Hf2Rh2In in P4/mbm, #127 was studied in r2SCAN, where its imaginary part of the interband dielectric function at 3 eV equals 16 and its imaginary part of the interband dielectric function at 5 eV equals 13. Within r²SCAN+U, Na2InCrF8 in Cmmm, #65 is found to have a m(Cr) of 2.38 μB. Within r2SCAN, LaRhCu4 in Cmmm is found to have a ΔH_f of -0.31 eV per atom. BaCa2In6O12 in P-6, #174 was studied in r2SCAN, where its Ba 5p orbital occupancy per atom equals 5.9, its occupied Ba 5p band centre relative to the VBM equals -10.96 eV, its In 5s orbital occupancy per atom equals 0.6, its occupied In 5s band centre relative to the VBM equals -4.32 eV, its In 5p orbital occupancy per atom equals 0.8 and its occupied In 5p band centre relative to the VBM equals -2.53 eV.